Calculated properties

Calculations on Th4Ni3Pt (space group Pmc2_1, #26) with r2SCAN yield a heat of formation of -0.61 eV/atom.

With r2SCAN, we obtain for LaCrSe3 (space group Pnma, #62) a heat of formation of -1.56 eV/atom.

Calculations on LiCu3Ni4O8 (space group C2/m, #12) with r2SCAN yield a heat of formation of -1.06 eV/atom.

With r2SCAN, we obtain for TiCrP (space group P-62m, #189) a heat of formation of -0.94 eV/atom.

Calculations on FeZn3 (space group Pm-3m, #221) with r2SCAN yield a heat of formation of -0.02 eV/atom.

With r2SCAN, we obtain for MnNiSi (space group P-62m, #189) a heat of formation of -0.52 eV/atom.

Calculations on NaDyS2 (space group R-3m, #166) with r2SCAN yield a heat of formation of -2.16 eV/atom.

Calculations on Cr2W5O13 (space group P-1) with r2SCAN+U yield a heat of formation of -2.04 eV/atom.

Calculations on InBi (space group P4/nmm, #129) with LDA yield a heat of formation of -0.01 eV/atom.

Calculations on Mn3FeC2 (space group Pm, #6) with r2SCAN yield a heat of formation of -0.01 eV/atom.

With r2SCAN, we obtain for ScTiVMoC4 (space group P3m1, #156) a heat of formation of -0.57 eV/atom.

Calculations on CaNi2B6 (space group Immm) (no spin) with PBE yield a heat of formation of -0.27 eV/atom.

Calculations on SbH3 (space group P2_13, #198) with r2SCAN+D4 yield a heat of formation of 0.25 eV/atom.

Calculations on Li4BiSe2I3 (space group P3m1, #156) with r2SCAN+D4 yield a heat of formation of -1.14 eV/atom.

With HSEsol, we obtain for BaMg5Sb4 (space group I-4m2, #119) a heat of formation of -0.67 eV/atom.

With r2SCAN+rVV10, we obtain for RbBrF2 (space group I4/mcm, #140) a heat of formation of -1.83 eV/atom.

With r2SCAN, we obtain for Cs2HgZnF6 (space group R-3m) a heat of formation of -2.49 eV/atom.

Calculations on OsMoBr6 (space group Pmm2, #25) with r2SCAN+U+rVV10 yield a heat of formation of -0.49 eV/atom.

Calculations on RbCaPd4Tl2 (space group P2/m, #10) with r2SCAN yield a heat of formation of -0.31 eV/atom.

With r2SCAN, we obtain for ArSi2O4 (space group F-43m, #216) a heat of formation of -2.52 eV/atom.

With PBE, we obtain for Fe3Co3Ga2 (space group Im-3m) a heat of formation of -0.09 eV/atom.

Calculations on MnNi3H (space group Pm-3m) with r2SCAN yield a heat of formation of -0.16 eV/atom.

With r2SCAN, we obtain for Th3Co2Ge7 (space group Cmmm, #65) a heat of formation of -0.60 eV/atom.

With PBE, we obtain for ScVSi (space group Pnma, #62) a heat of formation of -0.58 eV/atom.

With r2SCAN, we obtain for ThTaON2 (space group Pnma, #62) a heat of formation of -2.14 eV/atom.

Calculations on GeSiO4 (space group P3121) with PBE yield a heat of formation of -2.17 eV/atom.

With r2SCAN+rVV10, we obtain for Na2MgSnSe4 (space group P2/m, #10) a heat of formation of -1.08 eV/atom.

Calculations on Nb2ReRu3Ge2 (space group Pn-3m, #224) with r2SCAN yield a heat of formation of -0.28 eV/atom.

With r2SCAN+rVV10, we obtain for Lu2SF4 (space group R-3m, #166) a heat of formation of -3.90 eV/atom.

Calculations on AlBO3 (space group P2_1/c, #14) with r2SCAN0 yield a heat of formation of -2.99 eV/atom.

With r2SCAN+rVV10, we obtain for BaLa2MnSe5 (space group I4/mcm) a heat of formation of -2.06 eV/atom.

With r2SCAN+U, we obtain for Li2Co2(SO4)3 (space group C2, #5) a heat of formation of -1.72 eV/atom.